DFT results

Fe2PtCo4Ni2 (C2/m) | EAM (force field) | Hill shear modulus 51.46 GPa | Young's modulus E in the Hill approximation 140.5 GPa | highest Gamma-point phonon wavenumber of the calculated cell 298.3 cm^-1 | mixing energy relative to Fe2PtNi6 and Fe2PtCo6 in the C2/m structure 1.077 meV/atom | Voigt-Reuss-Hill Poisson ratio ν_VRH 0.365 | polycrystalline P-wave velocity 4.758 km s⁻¹
InSe (Cm) | r²SCAN+D3(BJ) | Hill shear modulus 15.16 GPa | Young's modulus E in the Hill approximation 38.16 GPa | Voigt-Reuss-Hill Poisson ratio ν_VRH 0.259
palladium copper germanide Pd6Cu2Ge (C2/m, no. 12) | PET-OMat-S (machine-learned potential) | Hill shear modulus 42.11 GPa | Young's modulus E in the Hill approximation 115.4 GPa | Voigt-Reuss-Hill Poisson ratio ν_VRH 0.371 | polycrystalline P-wave velocity 4.391 km s⁻¹ | isotropic aggregate VS 1.991 km s⁻¹ | Debye characteristic temperature from elastic data 273.7 K
Y-Sc-Ti-Pt compound YSc2Ti3Pt3 (Amm2, no. 38) | SevenNet-l3i5 (machine-learned potential) | Hill shear modulus 19.30 GPa | Young's modulus E in the Hill approximation 54.74 GPa | highest Gamma-point phonon wavenumber of the calculated cell 237.3 cm^-1 | mixing energy relative to ScTiPt and YTiPt in the P-62m structure 3.396 meV/atom | Voigt-Reuss-Hill Poisson ratio ν_VRH 0.418 | polycrystalline P-wave velocity 3.999 km s⁻¹
Ta3NbAs4Se4 (C2, no. 5) | PET-OMat-S (machine-learned potential) | Hill shear modulus 59.97 GPa | Young's modulus E in the Hill approximation 152.0 GPa | highest Gamma-point phonon wavenumber of the calculated cell 279.9 cm^-1 | Voigt-Reuss-Hill Poisson ratio ν_VRH 0.267 | polycrystalline P-wave velocity 4.556 km s⁻¹ | isotropic aggregate VS 2.569 km s⁻¹
CdHg4Se3Te2 (Imm2, no. 44) | Stillinger-Weber (force field) | Hill shear modulus 17.93 GPa | Young's modulus E in the Hill approximation 47.76 GPa | Voigt-Reuss-Hill Poisson ratio ν_VRH 0.332 | polycrystalline P-wave velocity 3.038 km s⁻¹ | isotropic aggregate VS 1.524 km s⁻¹ | Debye characteristic temperature from elastic data 163.3 K
Mo-Rh-Al-Ni compound Mo8Rh4Al3Ni (I4/mmm, no. 139) | PET-OMat-S (machine-learned potential) | Hill shear modulus 89.78 GPa | Young's modulus E in the Hill approximation 236.3 GPa | highest Gamma-point phonon wavenumber of the calculated cell 376.1 cm^-1 | mixing energy relative to Mo2RhAl and Mo2RhNi in the P4/mmm structure -5.108 meV/atom | Voigt-Reuss-Hill Poisson ratio ν_VRH 0.316 | polycrystalline P-wave velocity 6.000 km s⁻¹
Fe4Co3Pd (I4/mmm) | PET-OMat-S (machine-learned potential) | Hill shear modulus 58.45 GPa | Young's modulus E in the Hill approximation 157.6 GPa | elastic modulus C11 258.3 GPa | elastic modulus C12 89.59 GPa | elastic modulus C13 162.2 GPa | elastic modulus C33 218.3 GPa
Cs2In3 (I4/mmm) | GGA-PBEsol | Hill shear modulus 10.98 GPa | Young's modulus E in the Hill approximation 27.51 GPa | elastic modulus C11 47.76 GPa | elastic modulus C12 9.48 GPa | elastic modulus C13 6.63 GPa | elastic modulus C33 30.62 GPa
LaZrPd2 (P4/mmm) | PET-OMat-S (machine-learned potential) | Hill shear modulus 20.13 GPa | Young's modulus E in the Hill approximation 56.00 GPa | elastic modulus C11 113.2 GPa | elastic modulus C12 77.62 GPa | elastic modulus C13 67.01 GPa | elastic modulus C33 122.7 GPa
Cr-Pt-Au compound Cr3PtAu4 (Cmmm, no. 65) | PET-OMat-S (machine-learned potential) (remark: not the ground state) | Hill shear modulus 43.70 GPa | Young's modulus E in the Hill approximation 118.3 GPa | highest Gamma-point phonon wavenumber of the calculated cell 219.0 cm^-1 | mixing energy relative to Cr3Pt5 and Cr3Au5 in the Cmmm structure 30.45 meV/atom | Voigt-Reuss-Hill Poisson ratio ν_VRH 0.353 | polycrystalline P-wave velocity 3.691 km s⁻¹
Fe-Pt-Ni compound FePtNi2 (I-4m2, no. 119) | EAM (force field) | Hill shear modulus 56.46 GPa | Young's modulus E in the Hill approximation 154.1 GPa | elastic modulus C11 223.6 GPa | elastic modulus C12 168.7 GPa | elastic modulus C13 175.6 GPa | elastic modulus C33 224.3 GPa
Ba-Ag-Cu compound Ba2AgCu (P21/m, no. 11) | PET-OMAD-S (machine-learned potential) | Hill shear modulus 12.38 GPa | Young's modulus E in the Hill approximation 31.40 GPa | Voigt-Reuss-Hill Poisson ratio ν_VRH 0.268 | polycrystalline P-wave velocity 2.594 km s⁻¹ | isotropic aggregate VS 1.460 km s⁻¹ | Debye characteristic temperature from elastic data 152.5 K
Fe2Co3Sb4 (Cm) | SevenNet-l3i5 (machine-learned potential) | Hill shear modulus 29.13 GPa | Young's modulus E in the Hill approximation 78.16 GPa | highest Gamma-point phonon wavenumber of the calculated cell 236.2 cm^-1 | Voigt-Reuss-Hill Poisson ratio ν_VRH 0.342 | polycrystalline P-wave velocity 3.776 km s⁻¹ | isotropic aggregate VS 1.852 km s⁻¹
Mo5Se8Te2 (Cm, no. 8) | PET-MAD-S 1.6+D3(BJ) (machine-learned potential) | Hill shear modulus 29.62 GPa | Young's modulus E in the Hill approximation 70.89 GPa | Voigt-Reuss-Hill Poisson ratio ν_VRH 0.197
monoclinic disilver carbonate | r²SCAN | Hill shear modulus 17.16 GPa | Young's modulus E in the Hill approximation 47.41 GPa | Voigt-Reuss-Hill Poisson ratio ν_VRH 0.382 | polycrystalline P-wave velocity 3.834 km s⁻¹ | isotropic aggregate VS 1.677 km s⁻¹ | Debye characteristic temperature from elastic data 242.8 K